Computed values

1. Nb5Se4 (I4/m), Bi substituting for Nb (7-fold site), 1 in 15: PET-OMat-S (machine-learned potential) energy of substitution 3.2 eV
2. TiPdSi (P-62m): LDA electronic density of states near the Fermi level (within about 0.4 eV) 0.654 states/eV per atom
3. rhombohedral Sc$_{2}$GaAl$_{2}$N$_{5}$ (R3m, No. 160), neutral scandium vacancy (site 2 of 2), 40-atom simulation cell: r²SCAN (remark: doubtful: the moment doesn't fit the electron count, so bands are partly filled on this k-mesh) total spin magnetic moment of the cell 2.133 μ_B, maximum spin magnetic moment on a single atom 0.321 μ_B
4. anti-Ruddlesden-Popper Na$_{4}$OI$_{2}$(100) slab, thickness t = 11.6 Å: MACE-MPA-0 (machine-learned potential) surface energy σ 0.2 J m⁻²
5. cubic LiTaCoAl(110) slab (F$\bar{4}$3m, No. 216), thickness t = 12.5 Å: GGA-PBEsol workfunction 3.6 eV
6. trigonal La$_{2}$PbI$_{2}$ (P$\bar{3}$m1, No. 164): r2SCAN+D3(BJ) cell volume per atom 41 Å³/atom
7. tetragonal Rb$_{2}$CuAuCl$_{2}$Br$_{4}$(100) slab (I4/mmm, No. 139), thickness t = 14.8 Å: r²SCAN calculated E$_{g}$^dir 0.723 eV
8. PbCdSnS3 (P3m1): PBEsol+D3 hole effective mass (harmonic mean over directions) 0.447 m₀
9. trigonal NbMoCoAl$_{9}$ (P312, No. 149), gallium atom occupying an aluminum lattice site (site 3 of 4), 1 out of 27: mBEEF (remark: doubtful: it includes the strain energy of another functional's geometry) energy of substitution 0.3 eV
10. hexagonal Mg$_{15}$Y (P$\bar{6}$m2, No. 187): SG4 electronic density of states near the Fermi level (within about 0.4 eV) 0.479 states/eV per atom
11. HfZrS$_{2}$Te$_{2}$, bismuth atom occupying a tellurium lattice site (next to 2 Hf and 1 Zr) in a sheet, with 25% bismuth: r²SCAN workfunction 5.3 eV
12. SrCaMg5Ag (Pm): PET-OMat-S (machine-learned potential) Debye temperature Θ$_{D}$ from the average sound velocity 236.7 K
13. orthorhombic Hf$_{2}$TaGe$_{6}$(001) slab (C222, No. 21), thickness t = 6.9 Å: r²SCAN workfunction 4.0 eV
14. monoclinic In$_{2}$Al$_{2}$As$_{2}$PSb (Cm, No. 8): r²SCAN cell volume per atom 26 Å³/atom
15. rhombohedral Ti$_{2}$Ta$_{2}$Ru$_{3}$Cu (R3m, No. 160): vdW-DF2 (remark: doubtful: it includes the strain energy of another functional's geometry) heat of formation -0.3 eV atom⁻¹
16. hexagonal Nb$_{2}$CN (P$\bar{6}$m2, No. 187), neutral nitrogen vacancy (site 1 of 2), 48-atom simulation cell: HSE electronic density of states near the Fermi level (within about 0.4 eV) 0.365 states/eV per atom
17. ZrCoGe (P4/nmm), (100) surface, 3.8 Å film: WC (remark: doubtful: it includes the strain energy of another functional's geometry) surface energy σ 2.3 J m⁻²
18. tetragonal FeAuZn (P4/nmm, No. 129): SevenNet-l3i5 (machine-learned potential) (remark: doubtful: it relaxed to a cell whose proportions differ from the given one's by over 8%) cell volume per atom 14 Å³/atom
19. Mg2Cd3Se2Te3 (Imm2): SevenNet-0 (machine-learned potential) cell volume per atom 33 Å³/atom
20. beta-Ag$_{2}$CdI$_{4}$(101) slab (I$\bar{4}$2m, No. 121), thickness t = 5.7 Å: GGA-PBEsol VBM depth below vacuum 6.0 eV
21. tetragonal Mg$_{3}$PtAu$_{2}$ (P4/mmm, No. 123): r2SCAN+SOC (remark: doubtful: it includes the strain energy of another functional's geometry) heat of formation -0.7 eV atom⁻¹
22. NaRuBi2O6 (R3), neutral Na interstitial, 30-atom cell, from the pure elements: HSE (remark: doubtful: it includes the strain energy of another functional's geometry) energy of formation -0.7 eV
23. monoclinic Zn$_{7}$Al (C2/m, No. 12): GGA-PBEsol electronic density of states near the Fermi level (within about 0.4 eV) 0.326 states/eV per atom
24. tetragonal Co$_{2}$PtNi$_{2}$Al$_{5}$ (P4mm, No. 99), neutral platinum-on-aluminum antisite defect (next to 5 Al, 4 Ni and 4 Pt), supercell size: 40 atoms, reference: pure elements: MACE-MPA-0 (machine-learned potential) energy of formation 0.6 eV
25. orthorhombic Ca$_{3}$RhCu (Pmmn, No. 59): PET-OMAD-S (machine-learned potential) cell volume per atom 24 Å³/atom
26. tetragonal Ni$_{7}$GaAs$_{2}$(100) slab (I4/mmm, No. 139), thickness t = 3.6 Å: LDA (remark: doubtful: the cells may differ in a second way, such as a distortion that only some of them made, so their differences needn't come from the stated change) workfunction 4.8 eV
27. CeSiO4 (I41/amd), (110) surface, 9.9 Å film: GGA-PBEsol electron affinity χ 5.8 eV
28. Sn3BiTe4 (R-3m): SOGGA electronic density of states near the Fermi level (within about 0.2 eV) 0.554 states/eV per atom
29. tetragonal Sr$_{4}$PbO$_{5}$ (I4, No. 79), neutral strontium-on-lead antisite defect, supercell size: 40 atoms, reference: pure elements: GGA-PBEsol energy of formation -3.3 eV
30. tetragonal CrPd$_{8}$(100) slab (I4/mmm, No. 139), thickness t = 8.2 Å: GGA-PBEsol (remark: not the ground state) workfunction 4.9 eV
31. Cu2Ge (P4/nmm), (001) surface, 11.9 Å film: rMS-RPBEl (remark: doubtful: it includes the strain energy of another functional's geometry) surface energy σ 0.8 J m⁻²
32. tetragonal BaZn$_{2}$Bi$_{2}$ (I4/mmm, No. 139), neutral barium interstitial, 25-atom simulation cell: GGA-PBEsol electronic density of states near the Fermi level (within about 0.4 eV) 0.352 states/eV per atom